## stepped Si(001)-(2×1) with nonrebonded SB steps, H-terminated except at the reaction site, reaction PH2* + H* → PH* + H2(g) (elimination from an adsorbed fragment; the group's H leaves with the other site's H, and its P atom bonds to that site) at two neighbouring atoms of a step's edge (Si-PH2 and Si-H), 4.73 nm² cell
transition-state theory on rev-vdW-DF2//r²SCAN+rVV10 results
remark: not checked against measurements
log10(k/s⁻¹) at 400 °C: -2.1
log10(k/s⁻¹) at 600 °C: 1.6
log10(k/s⁻¹) at 800 °C: 3.9
log10(k/s⁻¹) at 1000 °C: 5.5